First-principles data

Task: estimate the r2SCAN result for Ge3MnNi2 in Cmmm.
Answer: ⟨V_Bader⟩(Mn) 10.9 Å3, ⟨V_Bader⟩(Ni) 11.7 Å3 and ⟨V_Bader⟩(Ge) 17.8 Å3

Task: estimate the r2SCAN result for Ag2AuBaIn in Imm2.
Answer: 450 nm reflectance 57 %, 550 nm reflectance 63 %, 633 nm reflectance 72 % and 650 nm reflectance 73 %

Task: estimate the r2SCAN+rVV10 result for C2O5F2 in P41212.
Answer: shortest C–O distance 1.18 angstrom, shortest C–F distance 1.32 angstrom and O–O nearest-neighbor distance 1.42 angstrom

Task: estimate the r2SCAN shifted to the HSE06 gap result for F8RbReTl2 in P2/m.
Answer: calculated absorption onset relative to the band gap 0.60 eV, lowest photon energy with direct absorption coefficient α_dir ≥ 10 μm⁻¹ 5.85 eV, coefficient of direct absorption for 589 nm light 0.017 per μm and photovoltaic efficiency limit of a 0.5 μm film from direct optical transitions 10.7 %